Computed values

cubic AgIn5Se8 (F-43m, cubic) by r2SCAN => formation energy -0.64 eV/atom
orthorhombic LiBOTe (Pmm2, orthorhombic) by LAK (remark: doubtful: it includes the strain energy of another functional's geometry) => formation energy -0.68 eV/atom
ordered Bi2S0.5Se2.5, ultrathin sheet by PET-OMat-S (machine-learned potential) => formation energy -0.38 eV/atom
tetragonal potassium tetrachloroplatinate (P4/mmm, tetragonal) by optB88-vdW (remark: doubtful: it includes the strain energy of another functional's geometry) => formation energy -1.67 eV/atom [experiment: formation enthalpy -254.7 kcal/mol (298 K)]
CdGeBi2 (P-4m2) by PET-MAD-S 1.6 (machine-learned potential) => formation energy 0.19 eV/atom
AsSbSeTe2, ultrathin sheet by LAK => formation energy 0.02 eV/atom
BN (P-6m2), started as P-6m2 by SevenNet-0 (machine-learned potential) (remark: doubtful: it includes the strain energy of another functional's geometry) => formation energy -1.33 eV/atom [experiment: BN (hexagonal, P63/mmc): formation enthalpy -254.4 kJ/mol (298 K)]
hexagonal Ba3N (P6_3/mcm, hexagonal) by MACE-MPA-0 (machine-learned potential) => formation energy -0.33 eV/atom
cubic Ti4GeC3 (P-43m, cubic) by PBEsol (remark: doubtful: it includes the strain energy of another functional's geometry) => formation energy 0.05 eV/atom
trigonal MoSiC2 (P3m1, trigonal) by PET-MAD-S 1.6 (machine-learned potential) => formation energy 0.11 eV/atom
trigonal In2GaN2Sb (P3m1, trigonal) by SevenNet-l3i5 (machine-learned potential) => formation energy 0.07 eV/atom
tetragonal La3FeAl2O9 (P4/mmm, tetragonal) by LDA (remark: doubtful: it includes the strain energy of another functional's geometry) => formation energy -3.44 eV/atom
tetragonal CdSnS2 (P4mm, tetragonal) by optB86b-vdW (remark: doubtful: it includes the strain energy of another functional's geometry) => formation energy -0.39 eV/atom
LiNbCl6 (R-3) by SevenNet-l3i5 (machine-learned potential) => formation energy -1.39 eV/atom
orthorhombic lithium tantalate (Cmcm, orthorhombic) by r2SCAN+rVV10 => formation energy -2.75 eV/atom [experiment: LiTaO3 (hexagonal, R3c): formation enthalpy -1419.2 kJ/mol (298 K)]
SnSe (F-43m) by RPBE (remark: doubtful: it includes the strain energy of another functional's geometry) => formation energy -0.19 eV/atom [experiment: SnSe (Pnma): formation enthalpy -21.7 kcal/mol, or -0.471 eV/atom (298 K, hot-zone calorimetry)]